compound; symmetry; case; lab value; method; remark; result
the reaction SiH2I2* → SiH2I* + I* on Si-terminated tetragonal WSi2(112); -; -; -; harmonic transition-state theory on r2SCAN+rVV10//rev-vdW-DF2; the same calculation in rev-vdW-DF2 missed its lab check on barriers; "log10 of the forward rate constant in s⁻¹ (200 °C) 10.4; log10 of the forward rate constant in s⁻¹ (300 °C) 10.8; log10 of the forward rate constant in s⁻¹ (400 °C) 11.1; log10 of the backward rate constant in s⁻¹ (300 °C, per site at unit coverages) -2.8; log10 of the reaction probability per collision from the gas (300 °C) -0.7"
bare TiN(100); -; "RuO4 adsorbed on a full inhibitor layer of CF3COOH (bound by CF3COOH → C2O2F3* + ½ H2; 5.6 per nm²), less one molecule per cell,, 1.78 nm² cell"; -; transition-state theory on optB88-vdW//r2SCAN+rVV10; "not checked against measurements; with estimated vibrations"; "Arrhenius activation energy of molecular desorption (250 °C) 3.75 eV; log10 of the rate constant of molecular desorption in s⁻¹ (150 °C) -26.9; log10 of the rate constant of molecular desorption in s⁻¹ (250 °C) -18.4; log10 of the rate constant of molecular desorption in s⁻¹ (350 °C) -12.6"
gaseous BHF2; -; name: difluoroborane; -; PBE0-D3(BJ)//ωB97X-D3(BJ); "not checked against measurements; DFT may falsely share the charge between the ion's pieces"; adiabatic ionization energy (the cation is much stretched) 12.75 eV
Dy-doped layered hexagonal AlN (4.17% of cation sites, layers held flat); -; relaxed lattice parameters and positions (zero stress), one Al46Dy2N48 SQS, no configurational averaging; -; r2SCAN+rVV10; -; "volume per cation site 20.01 Å³; c/a ratio 1.264"
AlHCl* → AlCl* + H* on Cu(111); -; -; -; rev-vdW-DF2; -; "Al-H distance in the transition state (breaking bond) 1.93 Å; magnitude of the transition state's imaginary frequency (rigid slab) 223 cm-1; net Bader charge on the adsorbate in the transition state 0.55 e; zero-point correction to the forward barrier -0.04 eV"
tetragonal (P42/nmc) ZrO2 doped with 12.5 at.% Ce (cation basis); -; Zr28Ce4O64 SQS supercell, one configuration, matched to the polar phase's (001) plane at +2% biaxial strain, own lowest-energy orientation; -; r2SCAN+rVV10; the tetragonal cell is distorted, and is tetragonal only on average; "mean Born effective charge of Ce 5.49 e; mean Born effective charge of Zr 5.28 e; mean Born effective charge of O -2.65 e"
germanium (Ge); -; (Al_{Ge} + H_{i}) complex, at the measured lattice, charge 0, atom: Ge with 1 Al at 2.41 Å and 3 Ge at 2.43 to 2.44 Å, 2.4 Å from the defect; -; r2SCAN ΔSCF; "such values missed their lab check; one k-point can split like atoms by about 0.3 eV"; "core-level Ge 2p binding-energy shift (relative to the perfect crystal) -0.33 eV; initial-state part of the Ge 2p shift (relative to the perfect crystal) -0.32 eV; final-state (screening) part of the Ge 2p shift (relative to the perfect crystal) -0.01 eV"
nickel monosilicide (NiSi); No. 62; neutral point defect V_{Si}, chemical potentials bounded by the elemental phases or spontaneous vacancy formation, competing compounds not considered; -; r2SCAN; not checked against measurements; "formation energy (Ni-rich) 0.70 eV; formation energy (Si-rich) 1.65 eV"
3C-silicon carbide; No. 216; point defect N_{i}, 3C polytype, charge 0, spin 1/2, about C2v symmetry, nucleus: C with 4 Si at 1.90 to 1.92 Å, 3.08 Å from the atom with the most spin, mean of 2 alike; -; HSE06; -; "isotropic ¹³C hyperfine coupling a 5.24 MHz; axial ¹³C hyperfine coupling b (A∥ = a + 2b) 1.04 MHz; net spin on the atom (in its Voronoi cell) 0.008 electrons; net s spin on the atom (in its PAW sphere) 0.001 electrons; net p spin on the atom (in its PAW sphere) 0.003 electrons"
aluminum (Al); No. 225; unsupported Ø 0.87 nm nanowire with [100] axial orientation, made, longitudinal transport at 300 K, 15 atoms per period, from projections onto atom-centered spheres; -; r2SCAN; -; share of the ballistic conductance (on the undercoordinated atoms) 85.0 %
IGZO (InGaZnO4); No. 10; point defect V_{Zn}, Ga and Zn ordered in rows, charge +1, spin 1/2, about C1 symmetry, nucleus: Ga with 5 O at 1.86 to 2.07 Å, 2.88 Å from the atom with the most spin; -; PBEsol on HSE06 geometries; "the state is in doubt; the isotropic part lacks core polarization"; "isotropic ⁶⁹Ga hyperfine coupling a -36.0 MHz; axial ⁶⁹Ga hyperfine coupling b (A∥ = a + 2b) 0.67 MHz"
silicon (Si); -; point defect Ni_{Si}, spin state with total moment 1 μB for defect charge +1 and 0 μB for defect charge 0; Si (Fd-3m): defect level above the valence band 0.17 eV (single crystal, for Ni, donor, substitutional, DLTS), defect level above the valence band 0.15 eV (for Ni, donor, substitutional, DLTS); DD-r2SCAN; the spin is unsure; "transition level above valence band (+1/0) 0.17 eV; transition level below conduction band (+1/0) 0.98 eV"
amorphous In-Ga-Zn oxide (In:Ga:Zn = 1:4:1); -; "Ga atom (neighbours O at 1.88, 1.95, 1.96 and 2.17 Å; H at 1.58 Å; nearest metal Ga at 3.06 Å; 1.58 Å from the defect) at an O vacancy holding one H (charge +1; as H on metal; the missing O was bonded to 1 In and 2 Ga; nearest metals Ga at 1.9 Å, In at 2.5 Å, Ga at 2.9 Å, Ga at 2.9 Å and Ga at 3.3 Å)"; -; LAK ΔSCF on r2SCAN geometries; "not checked against measurements; a learned potential made the glass; without the cell's charged background, about 0.2 eV higher per unit of positive charge"; core-level Ga 2p binding-energy shift (relative to its element's mean in the defect-free film) -0.27 eV
isolated neutral Co–Cd atom pair; -; lowest-energy state found, classical scattering from the repulsive branch, as a function of c.m. collision energy; -; scalar-relativistic ωB97M-V; not checked against measurements; "momentum-transfer cross section (at 100 eV) 4.32 Å²; momentum-transfer cross section (at 300 eV) 2.65 Å²; momentum-transfer cross section (at 1000 eV) 1.43 Å²; momentum-transfer cross section (at 3000 eV) 0.774 Å²"
BH2F* → BHF* + H* on Mo(110); -; -; -; harmonic transition-state theory on optB88-vdW//rev-vdW-DF2; the same calculation in rev-vdW-DF2 missed its lab check on barriers; "log10 of the backward rate constant in s⁻¹ (300 °C, per site at unit coverages) 9.4; log10 of the reaction probability per collision from the gas (300 °C) 0.0"
gas-phase dissociation Si(OEt)2⁻ → Si(OEt)⁻ + OEt; -; -; -; ωB97M-V//ωB97X-D3(BJ); "not checked against measurements; a structure keeps a stray imaginary mode; more diffuse functions might bind the anion more; the ion is at best metastable"; dissociation energy at 0 K 4.11 eV